X1 phase Y$_{2}$SiO$_{5}$, Zr$_{\mathrm{Y}}$ center, 4e (0.03, 0.13, 0.23); r2SCAN with HSE06 band edges; (+1/0) level relative to the valence band maximum: 5.21 eV; (+1/0) level's depth below the conduction band minimum: 1.31 eV; (0/−1) level relative to the valence band maximum: 5.69 eV; (0/−1) level's depth below the conduction band minimum: 0.83 eV